monoclinic HfO$_2$ (space group P2$_1$/c), H in an interstitial position neighboring a Mg-on-Hf substitution, charge 0, spin 1/2, about C1 symmetry, nucleus: O with 1 Mg at 2.13 Å and 3 Hf at 2.14 to 2.22 Å, 2.6 Å from the atom with the most spin by DD-PBE0 on HSE06 geometries (remark: this charge is never the stable one) -> isotropic ¹⁷O HFCC -4.51 MHz, ¹⁷O axial hyperfine parameter b with A∥ = a + 2b -5.11 MHz, ¹⁷O nuclear quadrupole coupling e²Qq/h 0.78 MHz, N↑ − N↓ in the atom's Voronoi cell 0.028 electrons
quartz (SiO$_2$) (space group P3$_2$21), C-on-Si substitution neighboring a C-on-O substitution, charge +1, spin 1/2, about C1 symmetry, nucleus: O with 2 Si at 1.60 to 1.62 Å, 2.79 Å from the atom with the most spin by r2SCAN on HSE06 geometries (remark: in a test radical the isotropic part was over 25% off the all-electron value) -> isotropic ¹⁷O HFCC -3.71 MHz, ¹⁷O axial hyperfine parameter b with A∥ = a + 2b -3.16 MHz
monoclinic ZrO$_2$ (space group P2$_1$/c), oxygen divacancy, charge +1, spin 1/2, on the O site with 4 Zr at a mean 2.21 Å and the O site with 3 Zr at a mean 2.09 Å, about C1 symmetry, nucleus: O with 3 Zr at 2.06 to 2.12 Å, 3.63 Å from the atom with the most spin by HSE06 -> isotropic ¹⁷O HFCC -7.32 MHz, ¹⁷O axial hyperfine parameter b with A∥ = a + 2b -2.74 MHz, ¹⁷O nuclear quadrupole coupling e²Qq/h 0.75 MHz, η$_{EFG}$ 0.70, N↑ − N↓ in the atom's Voronoi cell 0.039 electrons, site-projected net spin of s character (PAW sphere) 0.001 electrons
c-In$_2$O$_3$, In vacancy neighboring a Mg-on-In substitution, charge -1, spin 1/2, on the In site with 6 O at a mean 2.18 Å and the In site with 6 O at a mean 2.19 Å, about C1 symmetry, nucleus: O with 1 Mg at 2.15 Å and 3 In at 2.17 to 2.20 Å, 2.78 Å from the atom with the most spin by HSE06 -> isotropic ¹⁷O HFCC -4.99 MHz, ¹⁷O axial hyperfine parameter b with A∥ = a + 2b -3.05 MHz, ¹⁷O nuclear quadrupole coupling e²Qq/h 1.85 MHz, η$_{EFG}$ 0.14, N↑ − N↓ in the atom's Voronoi cell 0.016 electrons, site-projected net spin of s character (PAW sphere) 0.001 electrons
β-Si$_3$N$_4$, N vacancy neighboring an O-on-N substitution, charge +1, spin 1/2, on the N site with 3 Si at a mean 1.73 Å and the N site with 3 Si at a mean 1.74 Å, about Cs symmetry, nucleus: O with 2 Si at 1.68 Å, part of the defect, 2.38 Å from the atom with the most spin by PBEsol on HSE06 geometries (remark: this charge is never the stable one) -> isotropic ¹⁷O HFCC -35.3 MHz, ¹⁷O axial hyperfine parameter b with A∥ = a + 2b -3.82 MHz, ¹⁷O nuclear quadrupole coupling e²Qq/h 4.91 MHz, N↑ − N↓ in the atom's Voronoi cell 0.037 electrons
cubic Y2O3 (space group Ia-3), vacancy of O, charge +1, spin 1/2, about C1 symmetry, nucleus: O with 4 Y at 2.17 to 2.35 Å, 6.23 Å from the atom with the most spin by HSE06 -> isotropic ¹⁷O HFCC -7.99 MHz, ¹⁷O axial hyperfine parameter b with A∥ = a + 2b -1.32 MHz, ¹⁷O nuclear quadrupole coupling e²Qq/h -0.80 MHz, η$_{EFG}$ 0.50, N↑ − N↓ in the atom's Voronoi cell 0.009 electrons, site-projected net spin of s character (PAW sphere) 0.001 electrons
sapphire (Al$_2$O$_3$), O self-interstitial, charge +2, spin 1, about C1 symmetry, nucleus: O with 1 O at 1.33 Å and 1 Al at 1.87 Å, part of the defect and with the most spin by DD-PBE0 on HSE06 geometries (remark: a lower, rearranged state exists; the ground state is unsure) -> isotropic ¹⁷O HFCC -65.4 MHz, ¹⁷O axial hyperfine parameter b with A∥ = a + 2b -40.8 MHz, ¹⁷O nuclear quadrupole coupling e²Qq/h -12.2 MHz, N↑ − N↓ in the atom's Voronoi cell 0.707 electrons
MgO (space group Fm-3m), N-on-O substitution, charge +1, spin 1, about D3d symmetry, nucleus: O with 6 Mg at 2.10 to 2.15 Å, 2.92 Å from the atom with the most spin, mean of 6 alike by PBEsol on HSE06 geometries -> isotropic ¹⁷O HFCC -2.53 MHz, ¹⁷O axial hyperfine parameter b with A∥ = a + 2b -5.82 MHz, ¹⁷O nuclear quadrupole coupling e²Qq/h -1.21 MHz, N↑ − N↓ in the atom's Voronoi cell 0.071 electrons
wurtzite ZnO (space group P6$_3$mc), Co-on-Zn substitution, charge 0, spin 3/2, about C3v symmetry, nucleus: O with 4 Zn at 1.97 to 1.98 Å, 3.22 Å from the atom with the most spin by DD-PBE0 on HSE06 geometries -> isotropic ¹⁷O HFCC -0.09 MHz, ¹⁷O axial hyperfine parameter b with A∥ = a + 2b -0.36 MHz, ¹⁷O nuclear quadrupole coupling e²Qq/h 0.07 MHz, N↑ − N↓ in the atom's Voronoi cell 0.002 electrons
4H-SiC, O in an interstitial position neighboring a Cl-on-C substitution, 4H polytype, charge 0, spin 1/2, on the quasi-cubic site of C, about Cs symmetry, nucleus: O with 3 Si at 1.68 to 1.99 Å, part of the defect, 3.91 Å from the atom with the most spin by DD-PBE0 on HSE06 geometries -> isotropic ¹⁷O HFCC -2.66 MHz, ¹⁷O axial hyperfine parameter b with A∥ = a + 2b -0.19 MHz, ¹⁷O nuclear quadrupole coupling e²Qq/h 4.74 MHz, N↑ − N↓ in the atom's Voronoi cell 0.001 electrons
zircon-type HfSiO$_4$, Si vacancy, charge -3, spin 1/2, about Cs symmetry, nucleus: O with 2 Hf at 1.91 to 1.97 Å, 2.6 Å from the atom with the most spin by HSE06 (remark: this charge is never the stable one) -> isotropic ¹⁷O HFCC -7.14 MHz, ¹⁷O axial hyperfine parameter b with A∥ = a + 2b -3.07 MHz, ¹⁷O nuclear quadrupole coupling e²Qq/h 2.11 MHz, η$_{EFG}$ 0.04, N↑ − N↓ in the atom's Voronoi cell 0.014 electrons, site-projected net spin of s character (PAW sphere) 0.001 electrons
HfZrO$_4$ (space group Pc), oxygen divacancy, polar orthorhombic phase, Hf and Zr in alternate (001) planes, charge +1, spin 1/2, on the O site with 1 Hf and 2 Zr at a mean 2.11 Å and the O site with 2 Hf and 2 Zr at a mean 2.19 Å, about C1 symmetry, nucleus: O with 2 Hf at 2.06 to 2.11 Å and 1 Zr at 2.11 Å, 3.29 Å from the atom with the most spin by DD-PBE0 on HSE06 geometries -> isotropic ¹⁷O HFCC -6.30 MHz, ¹⁷O axial hyperfine parameter b with A∥ = a + 2b -3.70 MHz, ¹⁷O nuclear quadrupole coupling e²Qq/h 1.12 MHz, N↑ − N↓ in the atom's Voronoi cell 0.039 electrons